First-principles data

## PbCrSbO₆ (P-31c)
r2SCAN+U results
absolute value of the nuclear quadrupole coupling constant of oxygen: 6.83 MHz
highest pure quadrupole resonance frequency of oxygen: 1.89 MHz

## Sr₂InBi₂ (Cmc2₁)
r2SCAN+rVV10 results
elastic stiffness C44: 11.6 GPa
elastic stiffness C55: 17.3 GPa
elastic stiffness C66: 14.2 GPa

## Ti₂SnTaO₈ (Cmmm)
r2SCAN+U results
c-axis electron effective mass: 14 m0
effective mass of electrons along the crystallographic a axis: 30 m0

## Nb₂Mo₂C₃ (C2/m)
DFT (r2SCAN) results
bulk modulus: 229 GPa

## FeRhIr2 (I-4m2)
DFT (r2SCAN) results
electronic density of states N(EF) with SO coupling: 0.58 per eV per atom
binding energy per atom relative to free atoms (SOC included): 5.78 eV per atom

## Y₈S₁₁ (Cmcm)
DFT (r2SCAN) results
Y 4d contribution to N(EF) in states per eV per Y atom: 0.29
S 3p contribution to N(EF) in states per eV per S atom: 0.024

## CaB2O4 (Cc)
DFT (r2SCAN) results
E_hull: 94 meV per atom
crystal binding energy relative to isolated atoms: 6.53 eV per atom
mass per unit volume: 3.01 g/cm^3
measured: CaB2O4 (calciborite, Pccn): density = 2.88 g/cm³ (directly measured, natural mineral)

## CdAlSbSe (R3m)
r2SCAN+rVV10 results
CBM effective mass: 0.14 m0

## Y6GaTe3Se2 (C2/m)
r2SCAN+rVV10 results
shear modulus G: 41.9 GPa
tensile modulus: 105 GPa
Poisson's coefficient ν: 0.25
mass per unit volume: 5.91 g/cm^3
bulk modulus B: 69.4 GPa
universal anisotropy index A^U: 1.2

## Sr₃Au₄Sb₄ (Immm)
r2SCAN+rVV10 results
maximum ρλ over the transport axes: 109 ×10⁻¹⁶ Ω m²

## MgCoSb (R-3m)
DFT (r2SCAN) results
log-log slope of magnetic moment versus volume: 2.83
bulk modulus B: 77.6 GPa

## Sn₂SbTe (R-3m)
r2SCAN+rVV10 results
bare intraband plasma frequency ħω_p: 6.82 eV
minimum unscreened plasma energy over polarizations: 6.40 eV
lowest plasmon energy ħω_pl: 14.99 eV
−ε′/ε″ (633 nm): 0.55
solar-weighted absorptance of an optically thick sample: 25 %
VLT (10 nm film): 12 %